Computed values

r2SCAN gives an O atom (bonded to 1 In, 1 Ga and 1 Zn; 3.33 Å from the defect) at an O vacancy holding one H (charge +1; as H on metal; the missing O was bonded to 1 In, 2 Ga and 1 Zn; nearest metals Ga at 1.9 Å, Zn at 2.1 Å, In at 2.3 Å, Ga at 2.5 Å and Ga at 2.9 Å) in amorphous-phase InGaZnO4 (remark: such values missed their lab check; a learned potential made the glass) a nuclear quadrupole coupling constant C_Q of ¹⁷O of 5.23 MHz and a ηQ of 0.32.
LAK on r2SCAN geometries gives an O atom (bonded to 4 In; 3.01 Å from the defect) at interstitial H (charge +1; as a hydroxyl; nearest metals In at 2.5 Å, In at 2.6 Å, In at 2.7 Å, In at 2.8 Å and In at 3.0 Å) in amorphous-phase In2O3 (remark: such values missed their lab check; a learned potential made the glass; the sign means little, as η is near 1) a nuclear quadrupole coupling constant C_Q of ¹⁷O of -2.12 MHz.
HSE06 on r2SCAN geometries gives an O atom (bonded to 2 In and 1 Ga; 3.66 Å from the defect) at interstitial H (charge -1; as H on metal; nearest metals In at 1.9 Å, In at 2.0 Å, Ga at 3.2 Å, Ga at 3.3 Å and In at 3.3 Å) in amorphous In-Ga-Zn oxide (In:Ga:Zn = 2:1:1) (remark: such values missed their lab check; a learned potential made the glass; usually not the lowest form at this charge) a nuclear quadrupole coupling constant C_Q of ¹⁷O of 4.88 MHz.
r2SCAN predicts that an O atom (bonded to 3 In and 1 Zn at 1.97 to 2.28 Å) in a-InGaZnO (In:Ga:Zn = 4:1:1) (defect-free quenched configuration #4) (remark: such values missed their lab check; a learned potential made the glass) has a nuclear quadrupole coupling constant C_Q of ¹⁷O of 1.48 MHz and a ηQ of 0.75.
HSE06 on r2SCAN geometries gives an O atom (bonded to 1 In and 3 Zn at 1.93 to 2.18 Å) (the higher in coupling of 2 such) in amorphous oxide of In and Zn in the atomic ratio 1:1 (defect-free quenched configuration #2) (remark: such values missed their lab check; a learned potential made the glass; the sign means little, as η is near 1) a nuclear quadrupole coupling constant C_Q of ¹⁷O of -2.07 MHz.
LAK on r2SCAN geometries gives an O atom (bonded to 2 In and 2 Zn; 2.43 Å from the defect) at interstitial H (charge -1; as a hydroxyl; nearest metals Zn at 2.2 Å, Zn at 2.3 Å, In at 2.5 Å, In at 2.6 Å and In at 2.6 Å) in amorphous oxide of In and Zn in the atomic ratio 1:3 (remark: such values missed their lab check; a learned potential made the glass; it may ionize in a larger cell; metals trap two of the electrons, and in HSE06 such forms are almost never as stable as charge +1; includes a lasting rearrangement of the glass) a nuclear quadrupole coupling constant C_Q of ¹⁷O of 1.69 MHz.
HSE06 on r2SCAN geometries predicts that an O atom (bonded to 4 In; 3.61 Å from the defect) at interstitial H (charge -1; as a hydroxyl; nearest metals Zn at 2.7 Å, In at 2.8 Å, In at 2.8 Å, In at 2.8 Å and Zn at 2.9 Å) in amorphous In-Ga-Zn oxide (In:Ga:Zn = 5:1:3) (remark: such values missed their lab check; a learned potential made the glass; it may ionize in a larger cell; metals trap two of the electrons, and in HSE06 such forms are almost never as stable as charge +1; includes a lasting rearrangement of the glass) has a nuclear quadrupole coupling constant C_Q of ¹⁷O of 2.03 MHz.
r2SCAN gives an O atom (bonded to 1 In, 1 Ga and 1 Zn; 2.58 Å from the defect) at an O vacancy holding one H (charge -1; as H on metal; the missing O was bonded to 1 Ga and 2 Zn; nearest metals Zn at 1.6 Å, Zn at 1.9 Å, Ga at 2.0 Å, Zn at 2.9 Å and Ga at 3.3 Å) in a-InGaZnO (In:Ga:Zn = 1:1:2) (remark: such values missed their lab check; a learned potential made the glass; it may ionize in a larger cell; metals trap two of the electrons, and in HSE06 such forms are almost never as stable as charge +1) a nuclear quadrupole coupling constant C_Q of ¹⁷O of 5.09 MHz and a ηQ of 0.66.
HSE06 on r2SCAN geometries predicts that an O atom (bonded to 1 In, 1 Ga and 1 Zn at 1.81 to 2.17 Å) in a-InGaZnO (In:Ga:Zn = 1:3:2) (defect-free quenched configuration #1) (remark: such values missed their lab check; a learned potential made the glass) has a nuclear quadrupole coupling constant C_Q of ¹⁷O of 5.01 MHz.
r2SCAN predicts that an O atom (bonded to 2 In and 2 Zn at 2.00 to 2.17 Å) in amorphous oxide of In and Zn in the atomic ratio 5:1 (defect-free quenched configuration #2) (remark: such values missed their lab check; a learned potential made the glass) has a nuclear quadrupole coupling constant C_Q of ¹⁷O of -1.84 MHz and a ηQ of 0.40.
HSE06 on r2SCAN geometries predicts that an O atom (bonded to 1 In, 1 Ga and 1 Zn; 2.82 Å from the defect) at an O vacancy holding one H (charge -1; as H on metal; the missing O was bonded to 1 In, 1 Ga and 1 Zn; nearest metals Ga at 2.1 Å, Zn at 2.3 Å, Zn at 3.1 Å, In at 3.4 Å and Zn at 3.5 Å) in amorphous In-Ga-Zn oxide (In:Ga:Zn = 1:3:6) (remark: such values missed their lab check; a learned potential made the glass; it may ionize in a larger cell; metals trap two of the electrons, and in HSE06 such forms are almost never as stable as charge +1) has a nuclear quadrupole coupling constant C_Q of ¹⁷O of 4.46 MHz.
HSE06 on r2SCAN geometries gives an O atom (bonded to 4 Zn; 3.66 Å from the defect) at an O vacancy holding one H (charge -1; as H on metal; the missing O was bonded to 3 Ga; nearest metals In at 1.6 Å, Zn at 1.7 Å, In at 2.6 Å, Ga at 2.7 Å and Zn at 3.9 Å) in a-InGaZnO (In:Ga:Zn = 1:2:1) (remark: such values missed their lab check; a learned potential made the glass; metals trap two of the electrons, and in HSE06 such forms are almost never as stable as charge +1) a nuclear quadrupole coupling constant C_Q of ¹⁷O of -2.41 MHz.
r2SCAN predicts that an O atom (bonded to 2 In, 1 Ga and 1 Zn; 3.20 Å from the defect) at an O vacancy (charge +2; the missing O was bonded to 2 In and 2 Zn; nearest metals Zn at 2.2 Å, Zn at 2.7 Å, In at 2.9 Å, Ga at 3.1 Å and Ga at 3.1 Å) in amorphous In-Ga-Zn oxide (In:Ga:Zn = 3:1:1) (remark: such values missed their lab check; a learned potential made the glass) has a nuclear quadrupole coupling constant C_Q of ¹⁷O of 2.96 MHz and a ηQ of 0.09.
LAK on r2SCAN geometries gives an O atom (bonded to 3 In; 3.41 Å from the defect) at an O vacancy (charge +2; the missing O was bonded to 4 In; nearest metals In at 2.1 Å, In at 2.4 Å, In at 2.6 Å, In at 2.6 Å and Zn at 3.4 Å) in a-InGaZnO (In:Ga:Zn = 10:1:1) (remark: such values missed their lab check; a learned potential made the glass) a nuclear quadrupole coupling constant C_Q of ¹⁷O of 6.42 MHz.
HSE06 on r2SCAN geometries predicts that an O atom (bonded to 2 In and 1 Ga; 3.10 Å from the defect) at interstitial H (charge -1; as a hydroxyl; nearest metals Zn at 2.5 Å, Zn at 2.5 Å, In at 2.6 Å, In at 2.9 Å and In at 3.0 Å) in a-InGaZnO (In:Ga:Zn = 4:2:3) (remark: such values missed their lab check; a learned potential made the glass; it may ionize in a larger cell; metals trap two of the electrons, and in HSE06 such forms are almost never as stable as charge +1; the sign means little, as η is near 1) has a nuclear quadrupole coupling constant C_Q of ¹⁷O of 4.17 MHz.
LAK on r2SCAN geometries predicts that an O atom (bonded to 2 Ga and 1 Zn at 1.87 to 2.04 Å) in amorphous oxide of Ga and Zn in the atomic ratio 1:2 (defect-free quenched configuration #2) (remark: such values missed their lab check; a learned potential made the glass) has a nuclear quadrupole coupling constant C_Q of ¹⁷O of 4.89 MHz.
LAK on r2SCAN geometries gives an O atom (bonded to 2 In and 2 Zn at 2.11 to 2.19 Å) in amorphous oxide of In and Zn in the atomic ratio 1:2 (defect-free quenched configuration #2) (remark: such values missed their lab check; a learned potential made the glass) a nuclear quadrupole coupling constant C_Q of ¹⁷O of -3.31 MHz.
HSE06 on r2SCAN geometries gives an O atom (bonded to 2 Ga and 1 Zn; 3.24 Å from the defect) at an O vacancy (charge +2; the missing O was bonded to 2 In and 1 Ga; nearest metals Ga at 2.4 Å, In at 2.6 Å, Ga at 3.2 Å, In at 3.3 Å and Zn at 3.4 Å) in a-InGaZnO (In:Ga:Zn = 3:1:2) (remark: such values missed their lab check; a learned potential made the glass) a nuclear quadrupole coupling constant C_Q of ¹⁷O of 5.93 MHz.
r2SCAN gives an O atom (bonded to 2 In and 2 Zn; 3.21 Å from the defect) at interstitial H (charge +1; as a hydroxyl; nearest metals Zn at 2.6 Å, Ga at 2.7 Å, Zn at 2.8 Å, Zn at 2.8 Å and In at 2.9 Å) in amorphous In-Ga-Zn oxide (In:Ga:Zn = 5:1:6) (remark: such values missed their lab check; a learned potential made the glass) a nuclear quadrupole coupling constant C_Q of ¹⁷O of 3.10 MHz and a ηQ of 0.82.
r2SCAN gives an O atom (bonded to 1 In, 2 Ga and 1 Zn at 1.87 to 2.09 Å) in a-InGaZnO (In:Ga:Zn = 2:3:1) (defect-free quenched configuration #2) (remark: such values missed their lab check; a learned potential made the glass) a nuclear quadrupole coupling constant C_Q of ¹⁷O of 2.05 MHz and a ηQ of 0.71.
r2SCAN with semicore states predicts that an O atom (bonded to 4 In at 2.12 to 2.35 Å) in amorphous In-Ga oxide (In:Ga = 1:1) (defect-free, quenched sample 1) (remark: such values missed their lab check; a learned potential made the glass; the sign means little, as η is near 1) has a nuclear quadrupole coupling constant C_Q of ¹⁷O of 2.48 MHz.
r2SCAN predicts that an O atom (of a hydroxyl; neighbours Ga at 1.88 Å (which has 4 O), Ga at 1.99 Å (5 O); H at 0.983 Å; 0.98 Å from the defect) at interstitial H (charge +1; as a hydroxyl; nearest metals Ga at 2.4 Å, Ga at 2.5 Å, Ga at 2.7 Å, Ga at 3.1 Å and Ga at 3.3 Å) in amorphous-phase Ga2O3 (remark: such values missed their lab check; a learned potential made the glass; includes a lasting rearrangement of the glass; the sign means little, as η is near 1) has a nuclear quadrupole coupling constant C_Q of ¹⁷O of 6.24 MHz and a ηQ of 0.85.
LAK on r2SCAN geometries gives an O atom (bonded to 1 In and 2 Ga; 3.08 Å from the defect) at an O vacancy (charge +2; the missing O was bonded to 1 In and 2 Ga; nearest metals Ga at 1.7 Å, Ga at 1.9 Å, In at 2.2 Å, In at 3.2 Å and Ga at 3.5 Å) in amorphous oxide of In and Ga in the atomic ratio 1:2 (remark: such values missed their lab check; a learned potential made the glass) a nuclear quadrupole coupling constant C_Q of ¹⁷O of 4.74 MHz.
LAK on r2SCAN geometries predicts that an O atom (bonded to 2 In and 2 Ga; 2.64 Å from the defect) at interstitial H (charge -1; as a hydroxyl; nearest metals Zn at 2.3 Å, Ga at 2.5 Å, In at 2.7 Å, In at 2.7 Å and In at 2.7 Å) in a-InGaZnO (In:Ga:Zn = 3:2:1) (remark: such values missed their lab check; a learned potential made the glass; it may ionize in a larger cell; metals trap two of the electrons, and in HSE06 such forms are almost never as stable as charge +1; includes a lasting rearrangement of the glass; the sign means little, as η is near 1) has a nuclear quadrupole coupling constant C_Q of ¹⁷O of 2.70 MHz.